First-principles data

MACE-MPA-0 (machine-learned potential) predicts that the (101) surface of RhPt4Al5 in P4/m (5.6 Å film) has a surface energy of 1.45 J/m2.
DFT-r2SCAN gives the (1 0 0) surface of In$_5$N$_2$PAs$_2$ in Imm2, no. 44 (film thickness 3.9 Å) a surface energy of 0.53 J/m2.